Calculated properties

| compound | space group | case | theory | remark | result |
|---|---|---|---|---|---|
| gaseous Ti(NH2)(NMe2)2 | - | name: amidobis(dimethylamido)titanium | binary-encounter-Bethe (BEB) theory on G0W0 levels//ωB97X-D3(BJ) | not checked against measurements | maximum total electron ionization cross section σ_max 25.1 Å²; peak position of the electron-impact ionization cross section 74 eV |
| the first intermediate in the aqueous cleavage of the Ti-O bond of Ti(OH)3-OTi(OH)3 (a cluster model of TiO2) by H2SO4 | - | 3 further explicit waters, etchant at 1 mol/L, its parts already together, a path on which the metal first binds the new group; at this point: with the bond whole and a new group other than water on the metal | B3LYP-D4/C-PCM | - | Ti–O(leaving group) distance 1.911 angstrom |
| the aqueous oxidation of the Si-H bond of SiH3-H by H2O2 with NH3 | - | 3 further explicit waters, etchant at 1 mol/L, its parts already together, multistep oxidation | r²SCAN-D4/SMD//B3LYP-D4 | this method missed its lab check; the change with temperature is unreliable | log10 of the Eyring rate constant per bond (s⁻¹) at 80 °C and 1 M preassociated etchant 2.0 |
| SiO2 on 4H-SiC(11-20) | - | C atom (bonded to 3 Si at 1.77 to 1.79 Å; 2.2 Å from the defect's centre; 0.7 Å into the 4H-SiC from the interface) at a Si vacancy with added 2 H (charge -2; 2.2 Å into the 4H-SiC from the interface) in a stack | hybrid DFT (HSE06) | one small model of the interface | IAO partial charge on C in the ground state -1.29 e |
| clean Cu(111) surface | - | C atom (bonded to 3 H and C; one of 2 alike) of intact adsorbed 3-hexyne, at a coverage of 0.67/nm² | RPBE ΔSCF on r²SCAN+rVV10 geometries | its lab check passed, but had no case like this | C 1s BE (vs. E_F, one-point calibration to experiment) 284.58 eV |
| the aqueous cleavage of the Si-O bond of SiF3-OPO(OH)2 (a cluster model of phosphosilicate glass) by H3PO4 | - | 3 further explicit waters, etchant at 1 mol/L, associative path | LC-ωPBE-D3(BJ)/SMD//B3LYP-D4 | this method missed its lab check | free energy of the pre-reaction complex with respect to the isolated reactants at 25 °C -5.6 kJ mol⁻¹; activation free energy from the separated reactants to the first transition state (Si–O bond formation) at 25 °C 1.7 kJ mol⁻¹; ΔG(separated reactants → intermediate adduct) at 25 °C -31.5 kJ mol⁻¹; Gibbs free energy of TS2 (Si–O bond cleavage with 2 H transfers) relative to the separated reactants at 25 °C 2.7 kJ mol⁻¹; G_rel of the product complex (25 °C, reference: infinitely separated reactants) -26.3 kJ mol⁻¹ |
| silicon | Fd-3m | Ru interstitial at the perfect 60° dislocation, Burgers vector 1/2⟨110⟩, line along ⟨110⟩, glide plane (111), core structure: glide set, with a 5/7 ring and its core atoms paired along the line, one defect per 15.4 Å of line | HSE06 on r²SCAN geometries | not checked against measurements | ground-state charge of the core-segregated defect with E_F at the middle of the band gap 0.00 e; lowest-formation-energy charge state in the bulk crystal, E_F at midgap 0.00 e; +1/0 charge-state transition energy in the bulk crystal, away from the dislocation, referenced to the bulk valence band edge 0.12 eV; 0/-1 charge-state transition energy in the bulk crystal, away from the dislocation, referenced to the bulk valence band edge 1.14 eV |
| oxygen vacancy in amorphous In–W–O (In:W = 5:1) | - | site-averaged, Fermi level at the conduction band minimum (n-type limit), ½O2 reference | HISS | a learned potential made the glass; not checked against measurements; single trapped electrons weren't searched, and may be lower in hybrids | charged-state formation energy (q = +2) 4.32 eV |
| third transition state in the aqueous cleavage of the Si-C bond of SiF3-CH=CH2 (a cluster model of a low-k film, as made or after a plasma) by F⁻ | - | 3 further explicit waters, etchant at 1 mol/L, associative path; at this point: Si-C breaks and H transfer | ωB97M-V/SMD//B3LYP-D4 | - | Wiberg bond order between the central Si and the leaving C 0.37; IAO charge on the central Si atom 1.96 e; IAO charge on the leaving C -0.59 e |
| solid Sr(C12H26O6)(hfac)2 (C12H26O6 has SMILES COCCOCCOCCOCCOCCOC) | - | molecular crystal, space group C2/c, Z = 4 in the primitive cell, hypothetical structure based on the Ba analogue | r²SCAN+rVV10//rev-vdW-DF2 | the same calculation in rev-vdW-DF2 missed its lab check on differences between like compounds | sublimation energy excluding zero-point and thermal contributions 171.7 kJ mol⁻¹; molar enthalpy of sublimation at T = 298 K, taken as the electronic sublimation energy minus 2RT 166.7 kJ mol⁻¹ |
| amorphous ternary oxide containing indium and gallium in a mole ratio of 3 to 1 | - | O atom (neighbours Ga at 1.86 Å (which has 4 O), In at 2.05 Å (4 O), In at 2.37 Å (6 O); 2.42 Å from the defect) at an O vacancy (charge 0; the missing O was bonded to 2 In and 1 Ga; nearest metals In at 1.6 Å, Ga at 1.6 Å, In at 2.3 Å, In at 3.2 Å and Ga at 3.5 Å), broadening width 1 eV, energies corrected to reproduce the experimental peak in ZnO | r²SCAN with a full core hole | not checked against measurements; a learned potential made the glass | O K-edge absorption cross section at the 1st of 4 peaks 0.55 Mb; O K-edge absorption cross section at the 2nd of 4 peaks 0.90 Mb; absolute height of the 3rd of 4 oxygen K-edge absorption peaks 0.80 Mb; σ_abs at the 4th of 4 O K-edge maxima 0.63 Mb |
| reaction Al(CH3)2ClI* + Cu* → Al(CH3)ClI* + Cu(CH3)* on Al/Cu-terminated θ-CuAl2(101) | - | - | r²SCAN+rVV10//rev-vdW-DF2 | the same calculation in rev-vdW-DF2 missed its lab check | transition-state energy relative to the separately adsorbed reactants 1.31 eV |